Relaxed structures from a DFT study of a Ge dangling bond (backed by three Ge) near the interface of Al2O3 on Ge(001)

They can include metastable forms and reference structures, such as a clean host or a free molecule. Learned potentials proposed many of the starting structures, and made any amorphous part.

A reaction's end (Al52Ge96H6O91), relaxed in r2SCAN:
245
Lattice="11.3521 0 0 0 11.3521 0 0.9681 0.4424 29.8057" pbc="T T T"
O 8.52 8.776 0.09
Ge 5.029 10.589 0.436
Ge 2.07 1.97 0.517
Ge 4.403 4.239 0.477
Ge 7.498 1.431 0.703
Ge 10.598 4.893 0.729
Ge 1.078 6.552 0.814
Ge 7.466 7.469 0.845
Ge 9.885 9.732 0.879
Ge 3.365 0.342 1.895
Ge 0.307 3.049 1.907
Ge 5.991 2.955 1.913
Ge 3.09 5.757 1.947
Ge 5.842 8.822 1.99
Ge 8.86 5.876 2.1
Ge 0.254 8.493 2.067
Ge 8.788 0.079 2.207
Ge 1.772 10.145 3.213
Ge 4.481 7.271 3.328
Ge 10.305 1.575 3.385
Ge 7.355 4.432 3.365
Ge 4.655 1.617 3.498
Ge 1.772 4.322 3.454
Ge 10.203 7.252 3.618
Ge 7.351 10.017 3.55
Ge 0.388 0.16 4.773
Ge 8.826 3.001 4.772
Ge 5.954 5.879 4.776
Ge 3.107 8.711 4.751
Ge 6.005 0.157 4.907
Ge 3.179 2.97 4.898
Ge 0.333 5.767 4.86
Ge 8.791 8.666 4.976
Ge 4.575 4.457 6.245
Ge 1.72 7.273 6.211
Ge 4.547 10.076 6.236
Ge 10.278 10.132 6.243
Ge 1.761 1.543 6.285
Ge 7.446 1.594 6.26
Ge 10.24 4.379 6.251
Ge 7.365 7.221 6.305
Ge 6.004 3.022 7.644
Ge 3.146 5.875 7.642
Ge 0.312 8.673 7.644
Ge 3.179 0.129 7.686
Ge 8.869 0.188 7.677
Ge 0.311 2.977 7.671
Ge 8.829 5.801 7.671
Ge 5.963 8.683 7.679
Ge 4.607 1.581 9.078
Ge 10.268 1.582 9.119
Ge 1.737 4.437 9.069
Ge 7.416 4.401 9.087
Ge 10.257 7.238 9.074
Ge 4.543 7.275 9.08
Ge 1.741 10.072 9.06
Ge 7.426 10.106 9.078
Ge 5.987 5.857 10.437
Ge 0.377 0.159 10.472
Ge 6.043 0.195 10.524
Ge 3.156 2.996 10.471
Ge 8.821 2.99 10.511
Ge 11.677 5.837 10.529
Ge 3.123 8.673 10.499
Ge 8.848 8.664 10.479
Ge 4.593 4.434 11.843
Ge 10.324 10.088 11.848
Ge 1.753 1.581 11.929
Ge 10.234 4.39 11.924
Ge 7.38 7.257 11.865
Ge 4.539 10.128 11.855
Ge 7.471 1.596 12.008
Ge 1.734 7.281 11.971
Ge 5.957 8.715 13.222
Ge 5.984 3.093 13.333
Ge 3.177 5.792 13.289
Ge 8.777 5.819 13.28
Ge 9.008 11.476 13.322
Ge 11.618 2.917 13.359
Ge 11.657 8.732 13.383
Ge 3.201 11.546 13.351
Ge 4.6 7.236 14.646
Ge 7.401 10.16 14.564
Ge 1.692 4.396 14.654
Ge 10.145 7.286 14.655
Ge 4.694 1.578 14.77
Ge 7.519 4.327 14.834
Ge 1.746 10.188 14.812
Ge 10.353 1.467 14.986
Ge 6.639 0.688 15.901
Ge 11.459 5.742 15.922
Ge 2.972 2.807 16.018
Ge 6.312 6.098 15.972
Ge 8.556 8.614 16.009
Ge 3.416 8.908 15.952
O 4.73 10.154 15.954
Ge 8.422 2.404 16.148
Ge 0.684 0.307 16.562
H 5.389 9.809 16.62
H 10.601 4.754 16.745
O 7.481 7.281 16.701
O 0.899 6.922 16.942
O 1.754 1.838 17.094
H 6.444 11.585 17.333
O 9.006 9.588 17.375
O 6.06 3.225 17.599
O 3.357 3.652 17.559
O 5.656 5.96 17.671
O 3.176 8.702 17.66
O 8.71 2.486 17.949
O 6.051 9.125 17.981
O 11.775 10.844 18.07
Al 4.922 4.376 18.19
Al 6.512 7.462 18.513
Al 1.772 3.153 18.58
Al 0.894 6.688 18.648
Al 4.47 9.009 18.739
H 4.944 1.342 18.786
Al 7.046 2.545 18.881
O 1.656 5.046 18.899
O 11.387 2.994 19.021
Al 8.559 9.366 19.043
O 5.753 1.24 19.294
O 10.656 6.108 19.408
O 8.071 7.667 19.363
Al 11.794 9.662 19.419
Al 9.834 2.172 19.545
O 1.271 8.146 19.478
O 5.05 7.666 19.701
O 4.43 4.696 19.82
O 10.132 9.094 19.861
O 4.329 10.386 19.877
O 7.657 10.542 20.002
O 8.106 1.718 20.123
O 6.894 3.808 20.128
Al 11.143 4.506 20.111
O 2.518 2.951 20.207
Al 5.98 11.078 20.198
Al 2.724 4.864 20.379
Al 9.768 7.362 20.381
O 10.226 0.639 20.581
O 9.696 3.648 20.678
O 1.342 10.668 20.714
Al 3.055 10.458 21.142
Al 5.628 4.411 21.201
O 2.981 6.47 21.178
O 1.04 4.892 21.337
Al 8.477 11.662 21.313
Al 8.127 3.179 21.386
Al 4.506 7.458 21.375
Al 11.586 0.405 21.658
O 5.609 6.087 21.771
O 8.717 6.952 21.827
O 11.109 7.303 21.772
Al 2.68 2.369 21.889
Al 1.366 6.568 21.937
O 6.191 11.458 21.921
O 3.42 0.64 22.031
O 3.492 8.975 22.033
O 4.519 3.303 22.076
O 6.214 8.468 22.168
O 0.931 1.869 22.311
Al 7.036 6.917 22.345
O 8.533 1.729 22.459
O 7.254 4.268 22.482
O 8.456 10.346 22.667
Al 4.892 0.595 23.056
Al 9.967 7.07 23.097
Al 6.739 9.832 23.146
O 11.234 10.868 23.162
O 2.535 3.224 23.509
O 1.678 6.693 23.606
Al 4.256 3.464 23.833
Al 3.831 9.068 23.79
O 5.095 10.38 23.874
Al 0.841 2.678 24.043
O 7.383 6.45 24.023
Al 9.713 10.25 23.982
Al 8.771 1.856 24.165
Al 7.09 4.579 24.197
O 9.941 8.449 24.193
O 4.817 1.828 24.302
O 10.333 5.772 24.273
O 10.233 2.869 24.378
O 4.422 7.592 24.385
O 5.266 4.771 24.566
O 2.559 10.015 24.647
Al 1.011 10.899 24.567
O 7.328 2.744 24.671
Al 12.087 5.91 24.74
O 7.123 9.138 24.87
O 8.982 11.614 24.957
O 1.274 1.222 25.051
O 12.168 4.214 25.18
Al 9.904 4.357 25.399
Al 7.632 7.491 25.418
Al 4.889 6.348 25.456
O 11.18 10.056 25.588
O 8.134 4.699 25.747
Al 10.698 8.249 25.962
Al 5.152 1.483 26.053
O 6.554 0.394 26.195
O 11.995 6.966 26.16
Al 6.409 9.994 26.311
O 3.703 0.574 26.439
Al 7.275 3.232 26.418
Al 3.225 10.141 26.376
O 6.319 6.906 26.498
O 9.031 7.651 26.452
O 2.752 3.087 26.62
Al 2.107 1.433 26.742
O 3.763 5.875 26.731
Al 8.38 11.711 26.725
O 5.592 2.997 26.853
Al 0.903 3.821 26.961
O 2.751 8.492 26.958
O 4.862 9.605 26.977
O 8.445 2.147 27.07
O 10.436 4.013 27.053
O 1.684 10.963 27.226
Al 2.137 6.814 27.274
O 7.914 9.988 27.34
Al 11.258 10.572 27.44
O 11.945 2.154 27.511
O 9.988 11.75 27.539
Al 3.486 4.316 27.588
O 10.713 8.909 27.678
Al 10.138 2.263 27.797
O 1.78 5.063 27.861
Al 8.978 8.693 27.977
Al 6.39 6.836 28.301
Al 3.867 8.608 28.439
O 6.26 5.191 28.878
O 7.99 7.483 28.922
H 5.543 10.542 28.893
O 2.632 1.361 28.988
O 2.535 7.322 28.972
Al 2.127 11.05 28.998
O 5.231 7.788 29.093
H 10.983 5.072 29.161
O 11.759 10.823 29.306
O 3.966 3.773 29.36
O 9.685 2.571 29.491
O 3.278 9.917 29.456
O 7.336 0.753 29.688

A reaction's end (Al52Ge96H6O91), relaxed in r2SCAN:
245
Lattice="11.3521 0 0 0 11.3521 0 0.9681 0.4424 29.8057" pbc="T T T"
O 8.517 8.751 0.083
Ge 5.012 10.576 0.413
Ge 2.058 1.958 0.523
Ge 4.395 4.233 0.481
Ge 7.475 1.424 0.681
Ge 10.59 4.885 0.725
Ge 1.073 6.544 0.81
Ge 7.457 7.448 0.83
Ge 9.875 9.711 0.873
Ge 3.354 0.324 1.89
Ge 5.975 2.94 1.912
Ge 0.294 3.041 1.911
Ge 3.076 5.745 1.952
Ge 5.825 8.804 1.968
Ge 8.847 5.86 2.099
Ge 0.238 8.477 2.07
Ge 8.772 0.071 2.184
Ge 1.753 10.13 3.215
Ge 4.463 7.263 3.327
Ge 10.28 1.564 3.381
Ge 7.337 4.417 3.365
Ge 4.636 1.603 3.496
Ge 1.757 4.313 3.458
Ge 7.33 10.008 3.531
Ge 10.186 7.238 3.619
Ge 0.361 0.146 4.77
Ge 8.799 2.985 4.777
Ge 5.932 5.864 4.774
Ge 3.081 8.693 4.758
Ge 5.983 0.139 4.902
Ge 3.16 2.954 4.898
Ge 0.315 5.755 4.865
Ge 8.768 8.658 4.966
Ge 4.556 4.439 6.248
Ge 10.215 4.371 6.249
Ge 1.695 7.254 6.232
Ge 4.518 10.064 6.235
Ge 10.249 10.118 6.244
Ge 1.731 1.532 6.28
Ge 7.415 1.574 6.266
Ge 7.342 7.211 6.298
Ge 3.142 0.116 7.682
Ge 8.837 0.168 7.683
Ge 0.279 2.965 7.666
Ge 5.975 3.003 7.657
Ge 3.127 5.845 7.658
Ge 8.805 5.795 7.668
Ge 0.272 8.658 7.659
Ge 5.934 8.666 7.672
Ge 4.559 1.563 9.086
Ge 10.233 1.576 9.114
Ge 1.7 4.409 9.08
Ge 7.406 4.385 9.085
Ge 10.204 7.233 9.1
Ge 4.53 7.254 9.084
Ge 1.701 10.066 9.064
Ge 7.384 10.084 9.081
Ge 5.986 5.835 10.441
Ge 6.003 0.176 10.522
Ge 3.09 2.948 10.498
Ge 8.801 2.979 10.526
Ge 11.643 5.825 10.529
Ge 3.093 8.656 10.48
Ge 8.782 8.657 10.521
Ge 11.673 11.502 10.473
Ge 4.563 4.41 11.799
Ge 10.244 4.361 11.944
Ge 7.344 7.215 11.937
Ge 4.505 10.094 11.85
Ge 10.24 10.123 11.864
Ge 1.674 1.531 11.981
Ge 7.431 1.571 11.997
Ge 1.696 7.288 11.955
Ge 3.179 5.803 13.23
Ge 5.929 3.056 13.287
Ge 8.817 5.793 13.324
Ge 5.865 8.679 13.272
Ge 11.627 8.781 13.346
Ge 11.55 2.875 13.442
Ge 3.118 11.435 13.367
Ge 8.966 11.533 13.385
Ge 7.378 10.086 14.546
Ge 1.791 4.35 14.602
Ge 4.588 1.535 14.684
Ge 4.458 7.244 14.739
Ge 10.189 7.325 14.676
Ge 7.426 4.345 14.773
Ge 1.633 10.173 14.925
Ge 10.099 1.657 15.135
Ge 6.463 0.566 15.844
Ge 11.748 5.889 15.819
Ge 6.239 6.085 15.965
Ge 8.549 8.577 16.026
Ge 3.06 2.833 16.075
Ge 2.756 8.363 16.168
Ge 7.912 2.527 16.399
Ge 11.877 0.466 16.547
O 7.493 7.207 16.655
O 1.476 7.057 16.822
O 1.665 1.998 17.01
H 11.031 5.178 16.979
O 6.319 3.067 17.41
O 9.045 9.519 17.387
O 5.931 11.309 17.408
O 3.56 9.044 17.522
H 6.334 10.405 17.517
O 3.548 3.555 17.629
O 5.758 5.835 17.692
O 8.67 2.337 18.07
O 11.702 11.016 18.071
O 6.463 9.047 18.185
H 3.055 0.651 18.434
Al 5.228 4.215 18.391
Al 1.825 3.151 18.565
Al 0.98 6.756 18.591
Al 6.599 7.271 18.579
H 3.695 0.967 18.657
Al 4.769 9.128 18.729
O 1.678 5.092 18.818
Al 7.008 2.446 19.043
O 11.396 3.058 18.983
Al 8.35 9.351 19.017
O 1.239 8.33 19.186
O 10.743 6.2 19.336
O 8.142 7.556 19.405
Al 11.685 9.794 19.379
Al 9.858 2.219 19.542
O 5.641 1.542 19.595
O 5.073 7.634 19.612
O 6.662 4.062 19.703
O 4.36 4.751 19.826
O 10.046 9.165 19.842
Al 11.199 4.574 20.045
O 4.491 10.362 19.96
O 7.649 10.682 20.002
O 2.469 3.015 20.226
Al 5.976 11.372 20.245
Al 2.705 4.916 20.343
Al 9.79 7.423 20.341
O 8.121 1.893 20.352
O 10.255 0.675 20.547
O 9.78 3.73 20.708
O 1.357 10.693 20.692
Al 5.631 4.406 21.124
O 2.961 6.563 21.098
Al 3.098 10.467 21.094
O 1.055 4.968 21.295
Al 4.537 7.478 21.306
Al 8.527 11.648 21.345
Al 8.425 3.107 21.632
Al 11.611 0.432 21.653
O 5.651 6.093 21.724
O 11.166 7.379 21.724
O 8.776 6.957 21.826
Al 2.733 2.383 21.866
Al 1.398 6.613 21.935
O 3.456 0.64 22.022
O 3.499 8.978 22.013
O 6.281 11.484 22.035
O 4.557 3.304 22.066
O 6.231 8.481 22.123
O 0.966 1.882 22.322
Al 7.073 6.95 22.294
O 7.266 4.188 22.353
O 8.816 1.642 22.581
O 8.503 10.302 22.653
Al 4.907 0.583 23.082
Al 10.039 7.087 23.062
Al 6.751 9.854 23.106
O 11.263 10.873 23.155
O 2.571 3.236 23.499
O 1.708 6.707 23.6
Al 4.292 3.452 23.814
Al 3.838 9.05 23.769
O 5.097 10.355 23.887
Al 0.896 2.677 24.047
O 7.396 6.419 23.964
Al 9.747 10.228 23.962
Al 7.109 4.563 24.11
O 10.38 5.767 24.235
O 9.999 8.439 24.184
O 4.825 1.821 24.322
Al 8.86 1.812 24.294
O 10.287 2.876 24.433
O 4.43 7.577 24.381
O 5.305 4.756 24.538
O 7.369 2.739 24.588
O 2.574 10 24.645
Al 1.036 10.896 24.56
Al 12.127 5.907 24.731
O 7.14 9.106 24.835
O 9.016 11.54 24.997
O 1.311 1.217 25.055
O 0.871 4.221 25.186
Al 9.932 4.383 25.398
Al 4.903 6.327 25.439
Al 7.646 7.455 25.377
O 11.216 10.049 25.593
O 8.154 4.694 25.685
Al 10.721 8.242 25.948
Al 5.169 1.459 26.064
O 12.015 6.959 26.151
O 6.572 11.717 26.188
Al 7.3 3.224 26.344
Al 6.414 9.959 26.27
O 9.047 7.623 26.417
Al 3.238 10.129 26.367
O 3.719 0.561 26.46
O 6.34 6.876 26.473
O 2.764 3.077 26.659
O 3.771 5.863 26.72
Al 8.389 11.657 26.741
Al 2.12 1.422 26.756
O 5.65 2.968 26.836
O 8.507 2.127 26.929
Al 0.913 3.82 26.963
O 2.755 8.49 26.966
O 4.875 9.583 26.963
O 10.451 4.036 27.055
O 1.694 10.955 27.233
Al 2.145 6.814 27.273
O 7.908 9.943 27.33
Al 11.265 10.555 27.441
O 11.938 2.147 27.495
Al 3.471 4.328 27.61
O 9.981 11.723 27.584
O 10.714 8.889 27.668
Al 10.14 2.257 27.771
O 1.78 5.068 27.872
Al 8.981 8.652 27.95
Al 6.396 6.815 28.28
Al 3.885 8.601 28.434
O 6.241 5.177 28.874
O 8.003 7.444 28.905
H 5.537 10.538 28.863
O 2.614 1.348 28.997
O 2.554 7.31 28.975
Al 2.136 11.028 29
O 5.252 7.78 29.077
H 10.971 5.056 29.159
O 11.771 10.787 29.309
O 9.617 2.591 29.438
O 3.958 3.763 29.368
O 3.297 9.905 29.461
O 7.316 0.747 29.662

A reaction's end (Al52Ge96H6O91), relaxed in HSE06:
245
Lattice="11.3521 0 0 0 11.3521 0 0.9681 0.4424 29.8057" pbc="T T T"
O 8.536 8.748 0.079
Ge 2.061 1.967 0.531
Ge 4.39 4.24 0.482
Ge 5.018 10.57 0.45
Ge 7.472 1.432 0.678
Ge 10.608 4.892 0.752
Ge 1.084 6.561 0.812
Ge 7.473 7.459 0.827
Ge 9.882 9.717 0.864
Ge 3.358 0.333 1.903
Ge 5.981 2.952 1.914
Ge 0.321 3.056 1.94
Ge 3.089 5.76 1.957
Ge 5.855 8.813 1.997
Ge 8.858 5.875 2.108
Ge 0.251 8.495 2.071
Ge 8.791 0.088 2.178
Ge 1.768 10.141 3.224
Ge 4.484 7.271 3.341
Ge 10.301 1.572 3.392
Ge 7.35 4.426 3.369
Ge 4.651 1.616 3.504
Ge 1.781 4.333 3.475
Ge 7.362 10.028 3.545
Ge 10.204 7.254 3.625
Ge 0.382 0.156 4.784
Ge 8.819 2.999 4.782
Ge 5.954 5.874 4.786
Ge 3.102 8.707 4.765
Ge 6.007 0.157 4.91
Ge 3.185 2.971 4.913
Ge 0.336 5.774 4.874
Ge 8.794 8.675 4.98
Ge 1.719 7.27 6.242
Ge 4.544 10.079 6.24
Ge 1.757 1.544 6.291
Ge 7.441 1.591 6.277
Ge 10.237 4.385 6.256
Ge 4.584 4.451 6.266
Ge 7.365 7.226 6.308
Ge 10.278 10.132 6.262
Ge 3.175 0.13 7.695
Ge 8.866 0.186 7.696
Ge 0.307 2.982 7.673
Ge 6.005 3.017 7.675
Ge 8.832 5.811 7.678
Ge 3.154 5.864 7.668
Ge 0.302 8.672 7.676
Ge 5.959 8.685 7.682
Ge 4.595 1.574 9.106
Ge 10.269 1.593 9.127
Ge 1.732 4.423 9.087
Ge 7.435 4.404 9.101
Ge 10.234 7.246 9.114
Ge 4.556 7.274 9.098
Ge 1.741 10.076 9.079
Ge 7.41 10.105 9.091
Ge 0.371 0.17 10.482
Ge 3.126 2.967 10.509
Ge 8.836 2.997 10.537
Ge 11.679 5.837 10.541
Ge 6.013 5.859 10.454
Ge 3.127 8.67 10.509
Ge 8.807 8.676 10.525
Ge 6.039 0.189 10.55
Ge 4.591 4.433 11.816
Ge 7.359 7.252 11.948
Ge 4.541 10.107 11.884
Ge 10.278 10.142 11.852
Ge 1.73 1.546 11.999
Ge 7.476 1.594 12.018
Ge 10.282 4.375 11.957
Ge 1.729 7.288 11.98
Ge 5.979 3.097 13.3
Ge 3.202 5.795 13.272
Ge 8.848 5.83 13.304
Ge 5.886 8.692 13.322
Ge 11.643 8.789 13.34
Ge 9.036 0.205 13.385
Ge 11.593 2.879 13.449
Ge 3.183 11.47 13.403
Ge 7.432 10.144 14.535
Ge 1.813 4.332 14.646
Ge 4.701 1.562 14.718
Ge 10.201 7.345 14.678
Ge 7.492 4.385 14.768
Ge 4.48 7.226 14.79
Ge 1.673 10.154 14.897
Ge 10.178 1.655 15.159
Ge 11.717 5.868 15.823
Ge 6.577 0.588 15.895
O 4.669 10.004 15.88
Ge 6.29 6.093 15.998
Ge 8.558 8.62 16.019
Ge 3.119 2.81 16.114
Ge 2.735 8.344 16.202
Ge 7.986 2.554 16.357
H 4.169 10.63 16.412
Ge 0.607 0.408 16.57
H 5.3 9.592 16.564
O 7.518 7.258 16.661
O 1.374 7.055 16.841
H 10.961 5.135 16.947
O 1.801 1.886 17.101
H 6.213 11.607 17.333
O 6.386 3.179 17.369
O 9.001 9.599 17.375
O 3.583 3.561 17.654
O 5.793 5.884 17.723
O 3.142 8.93 17.77
O 6.002 9.039 17.833
O 8.705 2.344 18.052
O 11.768 10.887 18.057
Al 5.26 4.251 18.395
Al 6.543 7.446 18.486
Al 1.842 3.134 18.579
Al 0.941 6.707 18.592
O 1.663 5.061 18.807
Al 4.527 9.04 18.762
Al 7.023 2.392 18.943
O 11.407 3.022 18.991
Al 8.569 9.423 19.05
O 5.767 1.23 19.153
O 10.681 6.154 19.311
O 8.088 7.717 19.341
O 1.204 8.181 19.389
Al 11.787 9.726 19.405
Al 9.844 2.2 19.533
O 6.583 3.914 19.745
O 5.104 7.679 19.687
O 4.358 4.781 19.825
O 10.135 9.146 19.863
O 4.393 10.369 19.924
Al 11.177 4.543 20.027
O 7.666 10.607 19.988
O 2.488 3.008 20.234
Al 5.978 11.248 20.155
O 8.072 1.855 20.323
Al 2.697 4.921 20.334
Al 9.793 7.401 20.335
O 10.222 0.671 20.549
O 9.743 3.702 20.672
O 1.358 10.687 20.71
Al 5.597 4.404 21.138
O 2.964 6.543 21.128
Al 3.086 10.47 21.133
O 1.036 4.969 21.26
Al 8.455 11.658 21.349
Al 4.526 7.465 21.351
Al 11.584 0.429 21.645
Al 8.364 3.098 21.579
O 11.11 7.336 21.725
O 5.627 6.076 21.758
O 8.737 6.95 21.78
Al 2.716 2.376 21.875
Al 1.368 6.62 21.9
O 6.265 11.509 21.928
O 3.452 0.648 22.021
O 3.497 8.981 22.033
O 4.559 3.266 22.064
O 6.215 8.462 22.155
O 0.957 1.873 22.316
O 7.254 4.2 22.339
Al 7.053 6.933 22.292
O 8.766 1.656 22.559
O 8.468 10.313 22.66
Al 4.931 0.604 23.033
Al 9.984 7.068 23.056
Al 6.749 9.822 23.125
O 11.256 10.87 23.148
O 2.568 3.232 23.495
O 1.663 6.71 23.568
Al 4.291 3.44 23.811
Al 3.853 9.067 23.78
O 5.12 10.379 23.841
Al 9.741 10.227 23.949
Al 0.885 2.676 24.041
O 7.417 6.418 23.956
Al 7.103 4.561 24.099
O 10.354 5.763 24.23
O 9.967 8.435 24.167
O 4.833 1.81 24.304
Al 8.853 1.818 24.272
O 10.285 2.871 24.409
O 4.423 7.583 24.388
O 5.296 4.757 24.527
O 7.363 2.742 24.56
O 2.587 10.02 24.642
Al 1.034 10.898 24.555
Al 12.102 5.915 24.71
O 7.122 9.094 24.845
O 1.305 1.219 25.043
O 9.018 11.544 24.97
O 0.855 4.227 25.166
Al 9.922 4.371 25.381
Al 4.889 6.326 25.442
Al 7.637 7.446 25.379
O 11.212 10.04 25.572
O 8.146 4.684 25.667
Al 10.704 8.242 25.931
Al 5.174 1.448 26.048
O 12.006 6.97 26.129
O 6.577 11.709 26.169
Al 7.301 3.211 26.315
Al 6.414 9.958 26.279
O 9.036 7.623 26.413
Al 3.23 10.146 26.371
O 3.711 0.579 26.459
O 6.331 6.866 26.469
Al 2.109 1.437 26.743
O 2.747 3.096 26.664
O 3.753 5.869 26.72
Al 8.396 11.654 26.71
O 5.666 2.946 26.815
O 8.517 2.119 26.88
Al 0.895 3.83 26.945
O 4.864 9.596 26.943
O 10.438 4.036 27.035
O 2.744 8.503 26.96
O 1.683 10.971 27.217
Al 2.128 6.832 27.263
O 7.911 9.948 27.32
Al 11.26 10.554 27.427
O 11.926 2.157 27.473
Al 3.426 4.353 27.625
O 10.702 8.892 27.645
O 9.981 11.724 27.558
Al 10.132 2.256 27.749
O 1.748 5.088 27.857
Al 8.976 8.655 27.942
Al 6.389 6.822 28.28
Al 3.869 8.608 28.425
O 6.239 5.194 28.887
O 7.994 7.464 28.909
H 5.543 10.507 28.91
O 2.58 1.365 29.016
O 2.542 7.317 28.968
Al 2.126 11.045 28.986
O 5.24 7.792 29.054
H 10.992 5.043 29.189
O 11.765 10.777 29.288
O 9.587 2.584 29.405
O 3.944 3.78 29.372
O 3.287 9.923 29.433
O 7.303 0.749 29.7
